Relaxed structures from a DFT study of these cases:
- an N vacancy with added H and F near the interface of Si3N4 on Si(001)
- an N vacancy near the interface of Si3N4 on Si(001)

They can include metastable forms and reference structures, such as a clean host or a free molecule. Learned potentials proposed many of the starting structures, and made any amorphous part.

A periodic cell (FH19N71Si163, charge +1), relaxed in r2SCAN:
254
Lattice="11.5491 0 0 0 11.5491 0 0.5542 0.4135 28.1478" pbc="T T T"
N 6.844 3.521 0.026
N 11.387 5.016 0.082
Si 6.556 8.943 0.054
N 6.553 10.631 0.129
H 0.085 5.985 0.246
N 4.024 3.925 0.466
N 4.153 0.22 0.579
Si 9.708 0.448 0.8
Si 9.916 4.547 0.982
Si 9.708 8.453 0.983
Si 2.466 3.453 1.145
Si 5.628 3.792 1.214
Si 2.546 11.515 1.244
Si 2.811 7.723 1.327
Si 5.642 11.411 1.417
Si 5.205 7.83 1.553
Si 9.965 2.363 2.216
Si 2.12 5.662 2.341
Si 9.765 6.381 2.378
Si 5.88 5.803 2.507
Si 9.625 10.2 2.485
Si 5.989 1.916 2.578
Si 2.162 9.633 2.578
Si 2.264 1.803 2.707
Si 5.714 9.676 2.934
Si 8.035 2.165 3.72
Si 0.184 6.06 3.698
Si 0.201 2.152 3.785
Si 7.869 6.05 3.77
Si 0.098 9.887 3.763
Si 3.962 5.774 3.886
Si 7.822 9.85 3.955
Si 4.145 1.936 4.054
Si 3.838 9.737 4.222
Si 0.189 4.114 5.104
Si 7.932 4.082 5.113
Si 0.171 7.931 5.137
Si 0.17 0.229 5.185
Si 7.896 0.277 5.219
Si 7.855 7.889 5.239
Si 4.051 3.933 5.301
Si 3.953 7.703 5.318
Si 4.007 0.128 5.489
Si 9.836 4.067 6.506
Si 9.815 7.869 6.546
Si 9.817 0.191 6.587
Si 2.068 4.041 6.56
Si 6.027 4.042 6.558
Si 5.936 7.848 6.597
Si 2.025 7.855 6.61
Si 2.016 0.213 6.681
Si 6.017 0.198 6.675
Si 9.824 2.16 7.903
Si 9.827 5.956 7.922
Si 9.819 9.786 7.934
Si 2.048 2.163 7.979
Si 5.987 2.156 7.973
Si 2.065 5.942 7.957
Si 5.981 5.944 7.957
Si 2.076 9.781 7.965
Si 5.983 9.772 7.964
Si 4.019 2.167 9.285
Si 7.926 2.161 9.3
Si 11.696 2.165 9.339
Si 11.72 5.945 9.329
Si 4.023 5.971 9.282
Si 7.91 5.962 9.301
Si 4.03 9.794 9.292
Si 7.902 9.769 9.319
Si 11.726 9.766 9.339
Si 4.034 0.201 10.587
Si 7.913 0.205 10.599
Si 11.728 0.194 10.618
Si 4.016 4.08 10.671
Si 7.898 4.074 10.695
Si 11.725 4.074 10.731
Si 11.74 7.839 10.727
Si 4.037 7.872 10.684
Si 7.912 7.852 10.703
Si 2.118 0.228 11.945
Si 5.969 0.243 11.912
Si 5.939 4.089 12.025
Si 5.97 7.856 12.049
Si 9.821 11.7 11.971
Si 2.124 4.1 12.078
Si 9.807 4.087 12.077
Si 9.82 7.825 12.097
Si 2.131 7.857 12.095
Si 6.05 9.88 13.245
Si 2.163 2.126 13.341
Si 5.904 2.137 13.317
Si 9.82 2.086 13.275
Si 2.099 9.879 13.313
Si 9.828 9.794 13.37
Si 5.942 5.95 13.489
Si 9.801 5.949 13.553
Si 2.159 5.96 13.565
Si 7.872 2.022 14.546
Si 4.105 9.995 14.5
Si 11.754 2.08 14.598
Si 7.902 9.764 14.701
Si 11.758 9.817 14.741
Si 4.031 2.241 14.787
Si 7.83 5.867 14.902
Si 11.756 5.968 14.919
Si 4.1 6 15.003
Si 4.156 8.232 15.949
Si 4.116 0.251 16.026
Si 7.901 11.739 15.976
Si 11.579 0.257 16.052
Si 7.878 3.76 16.067
Si 11.701 3.88 16.071
Si 7.782 7.876 16.145
Si 11.834 7.97 16.224
Si 4.105 4 16.453
Si 2.067 11.445 17.084
H 9.632 9.79 17.16
Si 9.797 3.192 17.288
Si 9.75 8.297 17.308
Si 9.691 0.724 17.427
Si 2.363 8.55 17.366
Si 6.058 11.696 17.405
Si 1.962 3.744 17.55
Si 5.917 8.527 17.474
Si 6.189 3.248 17.645
F 2.232 2.174 18.051
N 6.068 10.13 18.193
N 2.071 10.154 18.208
N 6.262 1.564 18.451
N 2.766 7.347 18.535
N 5.649 7.358 18.731
H 6.397 6.678 18.833
H 0.442 0.86 18.888
N 9.771 4.029 18.862
H 11.588 7.175 18.904
H 6.783 10.079 18.934
N 6.642 4.333 18.967
N 1.326 4.526 18.987
Si 4.187 6.802 19.416
N 4.007 5.073 19.453
N 11.064 9.899 19.506
Si 1.355 7.307 19.554
Si 9.786 8.662 19.617
Si 9.802 11.116 19.595
Si 8.214 4.059 19.699
Si 11.299 4.183 19.742
Si 1.196 10.143 19.783
N 8.623 9.948 20.083
Si 6.397 1.671 20.228
Si 5.356 4.271 20.207
Si 2.465 4.903 20.303
Si 11.904 1.115 20.362
N 1.668 8.731 20.503
N 7.799 2.613 20.639
N 11.882 2.783 20.599
N 5.081 2.676 20.709
N 10.33 0.586 20.833
N 1.742 6.341 20.855
H 3.988 10.268 20.877
N 1.516 11.473 20.899
N 9.287 7.707 20.992
N 8.388 5.033 21.113
H 6.064 8.6 21.098
H 9.731 1.344 21.161
N 4.159 7.155 21.186
N 10.963 5.023 21.252
N 5.978 0.525 21.5
Si 2.589 7.744 21.536
H 6.508 5.766 21.617
Si 8.303 9.137 21.618
N 5.771 5.074 21.68
Si 9.611 6.115 21.7
N 3.073 4.345 21.824
N 6.579 9.157 21.779
N 3.969 10.371 21.893
Si 11.215 3.46 22.036
Si 8.253 3.587 22.031
Si 4.87 1.758 22.166
Si 4.277 5.686 22.228
Si 5.684 10.538 22.31
Si 2.636 11.434 22.284
N 3.158 1.538 22.377
N 9.744 2.797 22.424
H 11.578 8.782 22.528
Si 2.496 3.07 22.845
H 10.996 11.482 22.823
N 11.299 7.955 23.046
N 2.404 8.083 23.121
N 0.802 2.991 23.187
N 8.948 9.503 23.229
N 9.303 6.381 23.433
N 7.946 3.793 23.744
N 5.429 2.009 23.816
Si 9.815 8.059 23.843
N 10.883 11.475 23.838
N 8.209 0.923 23.86
Si 9.07 2.404 23.94
N 4.209 5.929 23.923
Si 1.099 7.412 23.93
N 2.1 10.815 23.855
N 6.039 10.801 24.013
N 1.352 5.767 24.072
Si 9.215 11.053 24.185
H 4.434 7.901 24.257
N 3.065 3.506 24.378
Si 2.663 9.222 24.355
Si 6.575 0.859 24.452
H 0.588 5.259 24.51
Si 8.382 5.31 24.5
Si 2.813 5.183 24.747
N 4.298 8.798 24.713
Si 11.969 2.72 24.831
Si 0.786 11.513 24.801
N 7.037 6.293 24.892
Si 5.491 5.623 25.026
N 10.264 2.491 25.085
Si 4.455 2.775 25.072
N 1.394 8.398 25.338
Si 5.553 9.748 25.305
N 1.277 1.468 25.537
N 10.09 8.378 25.564
N 5.226 4.121 25.79
N 11.944 4.07 25.882
N 8.795 10.817 25.859
N 9.111 4.869 26.025
N 6.569 0.995 26.192
N 11.889 10.685 26.172
N 3.913 1.712 26.315
Si 10.308 3.71 26.259
N 6.974 8.825 26.293
Si 11.658 9.008 26.282
Si 8.812 9.207 26.364
N 2.802 5.325 26.483
Si 6.759 7.063 26.455
N 4.742 10.564 26.534
N 5.185 6.501 26.573
Si 2.294 1.702 26.944
Si 5.028 0.621 27.007
H 4.039 10.022 27.019
Si 7.997 11.926 27.035
Si 4.429 5.047 27.072
Si 1.404 4.56 27.152
H 10.286 3.252 27.645
Si 8.574 5.071 27.692
N 7.784 6.571 27.697
Si 11.997 11.053 27.846
N 9.036 1.319 27.894
N 2.044 3.17 27.936
H 2.988 8.324 28.043
N 11.602 9.219 28.049
N 2.032 11.871 28.004
H 7.735 2.967 28.118
H 8.375 7.301 28.084
N 8.837 8.989 28.074

A periodic cell (FH19N71Si163, charge +1), relaxed in r2SCAN:
254
Lattice="11.5491 0 0 0 11.5491 0 0.5542 0.4135 28.1478" pbc="T T T"
N 6.847 3.526 0.028
N 11.387 5.022 0.097
Si 6.553 8.947 0.058
N 6.547 10.635 0.127
H 0.094 5.986 0.273
N 4.027 3.925 0.473
N 4.151 0.218 0.581
Si 9.706 0.447 0.803
Si 9.913 4.554 0.992
Si 9.706 8.454 0.985
Si 2.47 3.452 1.155
Si 5.631 3.792 1.219
Si 2.546 11.511 1.249
Si 2.811 7.72 1.328
Si 5.641 11.412 1.419
Si 5.204 7.829 1.554
Si 9.966 2.363 2.217
Si 2.122 5.66 2.344
Si 9.764 6.386 2.386
Si 5.882 5.803 2.51
Si 9.626 10.2 2.488
Si 5.992 1.914 2.579
Si 2.164 9.629 2.581
Si 2.267 1.798 2.711
Si 5.716 9.675 2.934
Si 8.038 2.159 3.721
Si 0.185 6.056 3.7
Si 0.202 2.146 3.785
Si 7.869 6.047 3.774
Si 0.1 9.882 3.765
Si 3.965 5.77 3.888
Si 7.824 9.846 3.956
Si 4.148 1.929 4.055
Si 3.841 9.731 4.223
Si 0.193 4.107 5.101
Si 7.936 4.075 5.111
Si 0.175 7.927 5.138
Si 0.173 0.224 5.186
Si 7.9 0.271 5.22
Si 7.858 7.884 5.24
Si 4.054 3.926 5.298
Si 3.957 7.698 5.319
Si 4.011 0.121 5.49
Si 9.841 4.055 6.5
Si 9.819 7.861 6.545
Si 9.82 0.182 6.588
Si 2.072 4.031 6.556
Si 6.03 4.032 6.553
Si 2.029 7.848 6.61
Si 5.94 7.841 6.597
Si 2.02 0.205 6.681
Si 6.021 0.191 6.675
Si 9.83 2.152 7.902
Si 5.987 5.932 7.949
Si 9.835 5.943 7.913
Si 9.823 9.776 7.934
Si 5.992 2.149 7.971
Si 2.053 2.155 7.978
Si 2.071 5.932 7.951
Si 2.081 9.773 7.965
Si 5.987 9.764 7.963
Si 4.025 2.158 9.282
Si 7.931 2.153 9.298
Si 11.701 2.153 9.338
Si 7.919 5.941 9.286
Si 11.726 5.932 9.321
Si 4.03 5.959 9.272
Si 4.036 9.784 9.29
Si 7.906 9.758 9.319
Si 11.73 9.755 9.337
Si 4.041 0.191 10.584
Si 7.921 0.198 10.595
Si 11.735 0.182 10.618
Si 4.026 4.073 10.665
Si 7.908 4.064 10.694
Si 11.733 4.064 10.727
Si 7.919 7.825 10.684
Si 11.745 7.823 10.718
Si 4.045 7.855 10.674
Si 2.127 0.211 11.943
Si 5.978 0.224 11.908
Si 5.947 4.074 12.023
Si 5.982 7.823 12.03
Si 9.826 11.689 11.969
Si 2.135 4.088 12.071
Si 9.817 4.075 12.077
Si 2.138 7.848 12.08
Si 9.82 7.82 12.079
Si 6.077 9.838 13.212
Si 2.175 2.117 13.332
Si 5.918 2.123 13.31
Si 9.836 2.076 13.279
Si 2.11 9.858 13.306
Si 9.844 9.78 13.359
Si 5.939 5.928 13.497
Si 9.791 5.949 13.539
Si 2.158 5.95 13.553
Si 7.884 2.004 14.542
Si 4.143 9.943 14.452
Si 11.777 2.049 14.598
Si 7.914 9.746 14.685
Si 11.76 9.837 14.721
Si 4.043 2.17 14.778
Si 7.83 5.858 14.907
Si 11.751 6.015 14.896
Si 4.078 5.989 15.015
Si 11.63 3.899 16.017
Si 4.152 8.227 15.96
Si 4.173 11.705 15.972
Si 7.943 11.718 15.964
Si 7.875 3.744 16.062
Si 7.792 7.867 16.147
Si 11.741 11.78 16.063
Si 11.851 8.01 16.223
Si 4.121 3.921 16.457
H 9.622 9.796 17.159
Si 2.24 11.628 17.248
Si 9.784 3.153 17.294
Si 9.76 8.304 17.305
Si 9.762 0.686 17.36
Si 1.903 4.021 17.433
Si 2.37 8.628 17.387
Si 6.093 11.676 17.374
Si 5.925 8.518 17.469
Si 6.2 3.214 17.654
H 2.557 1.314 18.054
N 6.097 10.119 18.184
N 2.13 10.185 18.26
N 6.269 1.546 18.45
N 2.756 7.361 18.526
N 5.643 7.359 18.738
F 0.471 1.081 18.869
N 9.772 3.987 18.879
H 6.399 6.693 18.868
H 11.587 7.159 18.889
H 6.827 10.068 18.91
N 6.641 4.317 18.964
N 1.328 4.449 18.991
N 4 5.073 19.444
Si 4.175 6.809 19.412
Si 1.349 7.324 19.543
N 11.076 9.922 19.506
Si 9.797 8.685 19.613
Si 9.808 11.139 19.561
Si 8.207 4.047 19.708
Si 11.274 4.168 19.776
Si 1.215 10.154 19.784
N 8.633 9.972 20.077
Si 6.388 1.666 20.228
Si 5.351 4.27 20.199
Si 2.477 4.886 20.308
Si 11.894 1.167 20.482
N 1.638 8.726 20.523
N 7.787 2.612 20.659
N 5.069 2.676 20.702
N 11.914 2.83 20.689
N 10.31 0.627 20.809
N 1.732 6.324 20.823
H 3.976 10.281 20.874
N 1.487 11.489 20.926
N 9.281 7.728 20.988
H 9.683 1.366 21.124
N 8.376 5.041 21.109
H 6.081 8.641 21.054
N 4.143 7.149 21.187
N 10.945 5.054 21.26
N 5.965 0.531 21.505
Si 2.57 7.729 21.536
H 6.499 5.769 21.606
Si 8.304 9.162 21.609
N 5.763 5.075 21.672
Si 9.587 6.139 21.697
N 3.07 4.347 21.835
N 6.579 9.174 21.766
N 3.957 10.379 21.892
Si 8.238 3.602 22.043
Si 11.21 3.52 22.093
Si 4.86 1.766 22.168
Si 4.275 5.69 22.233
Si 5.675 10.544 22.309
Si 2.629 11.441 22.295
N 3.147 1.547 22.388
N 9.74 2.832 22.442
H 11.577 8.766 22.512
H 11.002 11.462 22.831
Si 2.487 3.078 22.865
N 11.293 7.955 23.049
N 2.395 8.072 23.122
N 0.796 3.017 23.23
N 8.947 9.519 23.225
N 9.283 6.396 23.43
N 5.424 2.015 23.818
N 7.929 3.805 23.755
Si 9.806 8.071 23.841
N 10.882 11.485 23.843
N 8.205 0.934 23.859
N 4.207 5.932 23.928
Si 1.088 7.411 23.938
N 2.095 10.814 23.861
Si 9.06 2.419 23.952
N 6.034 10.804 24.011
N 1.343 5.766 24.09
Si 9.211 11.064 24.185
H 4.434 7.903 24.252
N 3.067 3.513 24.391
Si 2.658 9.217 24.353
Si 6.57 0.863 24.452
Si 8.373 5.324 24.506
H 0.589 5.263 24.553
N 4.294 8.8 24.707
Si 2.811 5.189 24.76
Si 0.784 11.515 24.81
Si 11.958 2.722 24.862
N 7.028 6.305 24.899
Si 5.486 5.629 25.035
N 10.25 2.497 25.102
Si 4.456 2.78 25.082
N 1.389 8.401 25.341
Si 5.548 9.752 25.305
N 1.274 1.468 25.55
N 10.084 8.385 25.563
N 5.226 4.126 25.799
N 11.933 4.071 25.91
N 8.79 10.823 25.858
N 9.107 4.887 26.028
N 6.564 0.998 26.192
N 11.883 10.687 26.178
N 3.912 1.715 26.322
Si 10.293 3.72 26.273
N 6.97 8.832 26.294
Si 11.653 9.01 26.286
Si 8.807 9.214 26.365
N 2.799 5.328 26.495
Si 6.752 7.071 26.462
N 4.734 10.567 26.531
N 5.178 6.507 26.581
Si 5.026 0.621 27.01
Si 2.295 1.703 26.955
H 4.034 10.023 27.019
Si 7.993 11.93 27.036
Si 4.428 5.051 27.082
Si 1.403 4.563 27.171
H 10.251 3.256 27.656
Si 8.572 5.082 27.699
N 7.776 6.579 27.704
N 9.034 1.318 27.898
N 2.046 3.171 27.947
Si 11.995 11.053 27.852
H 2.987 8.322 28.044
N 2.031 11.87 28.01
H 7.74 2.971 28.12
H 8.369 7.309 28.09
N 8.835 8.995 28.074
N 11.6 9.218 28.052

A periodic cell (FH19N71Si163, charge +1), relaxed in r2SCAN:
254
Lattice="11.5491 0 0 0 11.5491 0 0.5542 0.4135 28.1478" pbc="T T T"
N 6.855 3.527 0.035
N 11.397 5.023 0.096
Si 6.564 8.948 0.062
N 6.56 10.636 0.135
H 0.099 5.99 0.266
N 4.035 3.929 0.476
N 4.161 0.222 0.587
Si 9.716 0.451 0.809
Si 9.924 4.554 0.992
Si 9.716 8.457 0.991
Si 2.477 3.458 1.156
Si 5.638 3.797 1.223
Si 2.817 7.727 1.333
Si 2.555 11.518 1.254
Si 5.651 11.416 1.424
Si 5.211 7.834 1.558
Si 9.972 2.368 2.223
Si 2.127 5.667 2.348
Si 9.771 6.387 2.388
Si 5.887 5.809 2.514
Si 9.631 10.205 2.492
Si 5.998 1.92 2.585
Si 2.169 9.636 2.586
Si 2.272 1.807 2.716
Si 5.721 9.68 2.94
Si 8.043 2.17 3.727
Si 0.191 6.065 3.705
Si 0.207 2.157 3.791
Si 7.875 6.055 3.778
Si 0.104 9.891 3.77
Si 3.969 5.779 3.892
Si 7.829 9.855 3.961
Si 4.153 1.94 4.061
Si 3.845 9.741 4.228
Si 0.194 4.119 5.11
Si 7.938 4.086 5.118
Si 0.176 7.936 5.143
Si 0.175 0.234 5.191
Si 7.902 0.281 5.225
Si 7.861 7.894 5.245
Si 4.056 3.937 5.305
Si 3.958 7.707 5.323
Si 4.013 0.132 5.495
Si 9.84 4.072 6.511
Si 9.822 0.196 6.591
Si 2.073 4.045 6.564
Si 6.032 4.045 6.561
Si 2.031 7.861 6.614
Si 5.941 7.853 6.601
Si 9.82 7.874 6.551
Si 2.021 0.218 6.685
Si 6.022 0.203 6.679
Si 9.828 2.165 7.907
Si 9.83 5.962 7.927
Si 9.824 9.791 7.938
Si 2.052 2.167 7.983
Si 5.99 2.161 7.976
Si 2.068 5.947 7.959
Si 5.984 5.947 7.957
Si 2.081 9.786 7.969
Si 5.987 9.777 7.966
Si 4.023 2.172 9.288
Si 7.928 2.166 9.303
Si 11.7 2.169 9.343
Si 11.724 5.95 9.331
Si 4.026 5.975 9.281
Si 7.909 5.966 9.302
Si 4.035 9.799 9.295
Si 7.906 9.776 9.32
Si 11.73 9.771 9.342
Si 4.037 0.206 10.59
Si 7.914 0.21 10.601
Si 11.732 0.198 10.621
Si 4.019 4.086 10.671
Si 7.9 4.079 10.696
Si 11.729 4.079 10.734
Si 11.744 7.843 10.728
Si 4.04 7.874 10.682
Si 7.909 7.858 10.701
Si 2.122 0.233 11.948
Si 5.971 0.251 11.917
Si 5.941 4.097 12.026
Si 5.968 7.863 12.05
Si 9.822 11.703 11.971
Si 2.129 4.106 12.08
Si 9.809 4.093 12.077
Si 9.817 7.826 12.089
Si 2.138 7.859 12.094
Si 6.042 9.886 13.248
Si 2.169 2.132 13.342
Si 5.906 2.147 13.319
Si 9.821 2.091 13.272
Si 2.1 9.88 13.31
Si 9.82 9.792 13.361
Si 5.946 5.957 13.49
Si 9.802 5.956 13.549
Si 2.164 5.965 13.568
Si 7.875 2.032 14.546
Si 4.098 10.004 14.511
Si 11.756 2.085 14.591
Si 7.898 9.763 14.697
Si 11.751 9.803 14.722
Si 4.036 2.252 14.792
Si 7.834 5.87 14.904
Si 11.754 5.975 14.912
Si 4.108 6.006 15.005
Si 11.585 0.24 16.014
Si 4.118 0.267 16.042
Si 4.16 8.236 15.954
Si 7.893 11.741 15.962
Si 7.894 3.766 16.074
Si 11.711 3.89 16.06
Si 7.786 7.879 16.148
Si 11.839 7.971 16.224
Si 4.113 4.01 16.458
Si 2.062 11.447 17.083
H 9.636 9.792 17.162
Si 9.816 3.185 17.288
Si 9.755 8.299 17.31
Si 9.69 0.713 17.391
Si 2.369 8.554 17.374
Si 6.064 11.701 17.408
Si 1.971 3.718 17.522
Si 5.923 8.531 17.477
Si 6.201 3.254 17.647
H 2.201 2.232 17.793
N 6.077 10.135 18.196
N 2.077 10.153 18.215
N 6.274 1.567 18.458
N 2.775 7.346 18.54
N 5.657 7.365 18.739
H 6.409 6.689 18.844
F 0.616 0.999 18.851
N 9.799 3.998 18.88
H 11.597 7.17 18.907
H 6.792 10.084 18.935
N 6.662 4.331 18.974
N 1.345 4.498 18.997
Si 4.196 6.803 19.423
N 4.026 5.074 19.461
N 11.075 9.907 19.508
Si 1.365 7.297 19.556
Si 9.796 8.67 19.62
Si 9.81 11.122 19.562
Si 8.234 4.051 19.706
Si 11.324 4.176 19.763
Si 1.206 10.134 19.791
N 8.637 9.962 20.086
Si 6.406 1.674 20.234
Si 5.375 4.276 20.213
Si 2.483 4.89 20.302
Si 11.938 1.15 20.464
N 1.67 8.722 20.513
N 7.811 2.61 20.652
N 5.091 2.681 20.715
N 11.928 2.805 20.669
N 10.343 0.63 20.771
N 1.755 6.329 20.855
H 3.992 10.265 20.89
N 1.509 11.462 20.934
N 9.295 7.718 20.996
H 9.729 1.382 21.085
N 8.4 5.035 21.115
H 6.078 8.61 21.098
N 4.168 7.155 21.194
N 10.972 5.038 21.264
N 5.982 0.529 21.507
Si 2.594 7.734 21.544
H 6.518 5.773 21.627
Si 8.315 9.149 21.62
N 5.785 5.076 21.689
Si 9.615 6.125 21.703
N 3.087 4.345 21.834
N 6.591 9.166 21.782
N 3.977 10.373 21.905
Si 8.262 3.594 22.04
Si 11.227 3.495 22.076
Si 4.876 1.764 22.173
Si 4.288 5.685 22.235
Si 5.694 10.543 22.317
Si 2.648 11.433 22.305
N 3.162 1.541 22.386
N 9.758 2.81 22.436
H 11.589 8.777 22.528
H 11.019 11.458 22.835
Si 2.504 3.077 22.86
N 11.307 7.956 23.053
N 2.41 8.082 23.128
N 0.812 3.007 23.221
N 8.961 9.513 23.232
N 9.306 6.389 23.437
N 5.437 2.013 23.823
N 7.954 3.799 23.753
Si 9.822 8.065 23.849
N 10.895 11.48 23.846
N 8.219 0.929 23.865
Si 9.079 2.411 23.95
N 4.219 5.932 23.931
Si 1.105 7.413 23.94
N 2.112 10.816 23.873
N 6.049 10.805 24.02
N 1.359 5.768 24.088
Si 9.224 11.06 24.191
H 4.447 7.903 24.261
N 3.078 3.51 24.391
Si 2.672 9.219 24.365
Si 6.585 0.863 24.459
H 0.6 5.263 24.539
Si 8.389 5.318 24.508
N 4.308 8.799 24.719
Si 2.823 5.187 24.758
Si 0.797 11.516 24.816
Si 11.975 2.724 24.856
N 7.044 6.3 24.9
Si 5.499 5.628 25.035
N 10.269 2.495 25.1
Si 4.467 2.78 25.084
N 1.401 8.4 25.348
Si 5.562 9.752 25.312
N 1.286 1.47 25.553
N 10.097 8.383 25.57
N 5.238 4.125 25.801
N 11.947 4.074 25.905
N 8.803 10.822 25.865
N 9.118 4.878 26.032
N 6.577 1 26.199
N 11.895 10.688 26.183
N 3.923 1.717 26.326
Si 10.309 3.716 26.273
N 6.983 8.831 26.299
Si 11.666 9.011 26.292
Si 8.82 9.213 26.371
N 2.811 5.328 26.495
Si 6.767 7.069 26.463
N 4.749 10.568 26.539
N 5.192 6.506 26.582
Si 5.038 0.623 27.015
Si 2.305 1.706 26.958
H 4.048 10.025 27.026
Si 8.005 11.93 27.042
Si 4.439 5.051 27.082
Si 1.414 4.566 27.168
H 10.278 3.256 27.658
Si 8.583 5.079 27.701
N 7.791 6.578 27.706
N 9.046 1.322 27.901
N 2.055 3.174 27.948
Si 12.006 11.056 27.857
H 2.994 8.33 28.049
N 2.042 11.874 28.014
H 7.746 2.972 28.126
H 8.382 7.308 28.093
N 8.845 8.995 28.081
N 11.611 9.22 28.058
